r2SCAN ΔSCF on r2SCAN+rVV10 geometries gives a surface Al atom (bonded to 4 O, and to F of the adsorbate; 3.0 Å below the adsorbate-free surface's top heavy atom) beside reacted HF (split into F (on Al) and H (on O)) on a-Al₂O₃ (7.2 F/nm²) (areal coverage of 0.90 per square nanometer) (remark: its lab check passed, but had no case like this; one small patch, and a learned potential made the glass; the surface is metastable, as it has a lower form; other products may be lower) a XPS chemical shift of Al 2p3/2 from the substrate component of 0.70 eV, an initial-state term of ΔEB(Al 2p3/2) relative to the substrate line of 0.47 eV and an Al 2p3/2 XPS shift due to final-state effects, measured from the substrate's own peak of 0.23 eV.